[r²SCAN] Zr3CBiN (P-3m1): CIELAB lightness L* = 83, CIE a* = 0.00, CIELAB b* = 14, CIELAB chroma C* = 14
[r²SCAN] tetragonal NbPt6Zn (P4/mmm, no. 123): ωp = 3.32 eV, rms band velocity at the Fermi level = 3.60 ×10⁵ m/s, interconnect figure of merit ρλ = 18.2 ×10⁻¹⁶ Ω m², lowest Drude plasma frequency = 3.19 eV, ωp,max = 3.39 eV, ρλ along the most favorable axis = 17.8 ×10⁻¹⁶ Ω m²
[r²SCAN] V2GeN (P63/mmc): CIELAB lightness L* = 76, CIE a* = 4, CIELAB b* = 4, CIELAB chroma C* = 6
[r²SCAN] triclinic Ba3As2O6 (P-1, no. 2): effective mass of electrons = 2.60 m0
[r2SCAN shifted to the HSE06 gap+SOC] tetragonal ordered Ba0.5Ca0.5Te (I41/amd, no. 141): calculated absorption edge offset above Eg = 0.52 eV, optical absorption edge at 10 μm⁻¹ (direct transitions only) = 3.08 eV, α_dir(589 nm) = 0.00 per μm, theoretical maximum power conversion efficiency of a 0.5 μm thick solar cell from direct absorption = 9.2 %
[r²SCAN] ScNb2Mn9 (C2/m): bulk modulus B0 = 80 GPa
[r2SCAN+rVV10] rhombohedral ordered SnTe0.5Se0.5 (R-3m, no. 166): CIELAB lightness L* = 87, CIE a* = 3, CIELAB b* = 1, CIELAB chroma C* = 3
[r²SCAN] hexagonal Nb2Fe3Sn (P63/mmc, no. 194): average net Bader charge per Nb atom = 0.76 e, average net Bader charge per Fe atom = -0.30 e, average net Bader charge per Sn atom = -0.62 e
[r2SCAN+rVV10] tetragonal AgGaTe2 (P-4m2, no. 115): zz component of the Te electric-field-gradient tensor in its principal axis system = -35.7 ×10²¹ V/m², EFG asymmetry (Te) = 0.64
[r2SCAN+rVV10] CrW3S8 (P-6m2): zz component of the Cr electric-field-gradient tensor in its principal axis system = -5.05 ×10²¹ V/m², EFG asymmetry (Cr) = 0.73, absolute value of the nuclear quadrupole coupling constant of chromium = 18.3 MHz, max. NQR freq. (Cr) = 9.93 MHz
[r²SCAN] tetragonal ordered W0.1Mo0.9 (P4/mmm, no. 123): N(EF) = 0.54 per eV per atom
[r²SCAN] trigonal La6RhIr (P-31c, no. 163): net magnetic moment μ = 0.00 μ_B/atom